First-principles data

Compound; Space group; Theory; K0 [GPa]
BaGdO2; R-3m; r²SCAN; 104
SrCuBi; P6_3/mmc; r²SCAN; 46